First-principles data

PBEsol, harmonic predicts that NaFe2Al6Si3 in P6/mmm (element: Si) has a PBEsol rms displacement of Si along one axis at 298 K of 0.086 Å.